Calculated properties

amorphous InGaZnO4 of low density (5.53 g/cm³), O atom (bonded to 3 In; 2.65 Å from the defect) at an O vacancy (charge 0; the missing O was bonded to 2 In and 1 Ga; nearest metals In at 1.5 Å, Ga at 1.7 Å, In at 2.5 Å, Zn at 3.2 Å and In at 3.5 Å) by r²SCAN (remark: not checked against measurements; a learned potential made the glass; with the core hole its sign may differ) => initial-state oxygen 1s core-electron binding energy minus its mean value in the film without defects -0.07 eV, defect-induced initial-state shift in the O 1s binding energy of the same atom 0.18 eV